Simulation summary

We ran PBE+D3(BJ) on a neutral Al antisite on the In site in monoclinic Al$_2$GaInN$_4$ (Pm) (32-atom cell, from the pure elements) (remark: doubtful: it includes the strain energy of another functional's geometry) and found that its defect formation energy is -3.45 eV. We ran DFT-PBE on the neutral Nb self-interstitial in tetragonal niobium phosphide (NbP) (I4$_1$md) (36-atom cell, P-rich) (remark: doubtful: it includes the strain energy of another functional's geometry) and found that its defect formation energy is 7.85 eV. We ran PET-OMat-S (machine-learned potential) on a neutral N-site vacancy in tetragonal boron nitride (BN) (I-4m2) (under -2% of biaxial strain in the (001) plane, 32-atom cell, N-rich) and found that its defect formation energy is 5.25 eV. We ran PET-OMat-S (machine-learned potential) on a neutral Hf-site vacancy (site 1 of 2) in orthorhombic TiZrHf$_2$N$_4$ (Pmm2) (32-atom cell, from the pure elements) and found that its defect formation energy is 2.48 eV. We ran DFT-r2SCAN on a neutral O vacancy in α-Al2O3 (R-3c) (40-atom cell, Al-rich) and found that its defect formation energy is 1.94 eV. When a neutral N-site vacancy (site 1 of 3) in trigonal InSc$_5$N$_6$ (P-3m1) (48-atom cell, from the pure elements) is calculated with DFT-r2SCAN, the defect formation energy is 4.10 eV. We ran DFT-PBE on a neutral Ge antisite on the Si site in orthorhombic Ba$_2$GeSi (Amm2) (28-atom cell, from the pure elements) (remark: doubtful: it includes the strain energy of another functional's geometry) and found that its defect formation energy is -0.31 eV. We ran SevenNet-0 (machine-learned potential) on a neutral Al-site vacancy (site 1 of 2) in tetragonal zinc aluminum selenide (ZnAl$_2$Se$_4$) (I-4) (35-atom cell, from the pure elements) and found that its defect formation energy is 4.38 eV. We ran PET-OMAD-S (machine-learned potential) on a neutral Sn-on-Si antisite (site 1 of 2) in SnSi2Ge3 (P3m1) (24-atom cell, from the pure elements) and found that its defect formation energy is 0.09 eV. When a neutral Mo-site vacancy (site 1 of 2) in hexagonal Mo$_3$WSe$_8$ (P-6m2) (36-atom cell, from the pure elements) is calculated with DFT (LDA) (remark: doubtful: it includes the strain energy of another functional's geometry), the defect formation energy is 5.39 eV. We ran DFT-PBE on a neutral Li interstitial in MgCu2GeTe4 (I-4) (32-atom cell, from the pure elements) (remark: doubtful: it includes the strain energy of another functional's geometry) and found that its defect formation energy is -0.68 eV. We ran PBE+rVV10L on a neutral N vacancy in GaAl3N4 (P-43m) (32-atom cell, from the pure elements) (remark: doubtful: it includes the strain energy of another functional's geometry) and found that its defect formation energy is 5.22 eV. We ran MACE-MPA-0 (machine-learned potential) on a neutral Pt antisite on the Co site (next to 2 Co, 2 Pd and 6 Si) in monoclinic PdPtCo$_2$Si$_4$ (Pm) (32-atom cell, from the pure elements) and found that its defect formation energy is -0.21 eV. We ran DFT (LDA) on a neutral Pb-site vacancy in rhombohedral Pb$_2$SSe (R-3m) (28-atom cell, from the pure elements) (remark: doubtful: it includes the strain energy of another functional's geometry) and found that its defect formation energy is 2.17 eV. When a neutral Si-site vacancy (next to 3 Ge and 1 Si) in trigonal Si$_3$GeSn$_2$ (P3m1) (24-atom cell, from the pure elements) is calculated with PBE+D3 (remark: doubtful: it includes the strain energy of another functional's geometry), the defect formation energy is 1.29 eV. We ran DFT-PBE on a neutral Al antisite on the Ga site (site 4 of 4) in monoclinic AlGa$_4$In$_3$As$_8$ (Pm) (32-atom cell, from the pure elements) and found that its defect formation energy is -0.27 eV. We ran DFT-r2SCAN on a neutral W-site vacancy (site 2 of 3) in trigonal WSiC$_2$ (P3m1) (48-atom cell, from the pure elements) and found that its defect formation energy is 2.40 eV. When a neutral In antisite on the Sc site (site 3 of 3) in monoclinic InSc$_6$N$_7$ (C2/m) (28-atom cell, from the pure elements) is calculated with DFT (LDA) (remark: doubtful: it includes the strain energy of another functional's geometry), the defect formation energy is 5.02 eV. When a neutral Si-site vacancy (next to 4 Si) in monoclinic GeSi$_3$ (P2/m) (32-atom cell, Ge-rich) is calculated with DFT-PBE, the defect formation energy is 3.48 eV. When a neutral Hf antisite on the Co site (6-fold site) in cubic Co$_7$Hf$_4$Ge$_6$ (Im-3m) (34-atom cell, from the pure elements) is calculated with PET-OMat-S (machine-learned potential), the defect formation energy is 1.31 eV. When a neutral S interstitial in MnS (R-3m) (28-atom cell, S-rich) is calculated with DFT-PBEsol, the defect formation energy is 1.20 eV. We ran DFT-r2SCAN on a neutral Te-site vacancy in defect chalcopyrite cadmium gallium telluride (35-atom cell, from the pure elements) (remark: doubtful: it includes the strain energy of another functional's geometry) and found that its defect formation energy is 2.22 eV. When a neutral Sn vacancy in Ba2TiSnO6 (Amm2) (40-atom cell, from the pure elements) is calculated with MACE-MPA-0+D3(BJ) (machine-learned potential), the defect formation energy is 9.70 eV. When a neutral Al vacancy in ScGa2AlN4 (P-42m) (32-atom cell, from the pure elements) is calculated with MACE-MPA-0+D3(BJ) (machine-learned potential), the defect formation energy is 7.44 eV.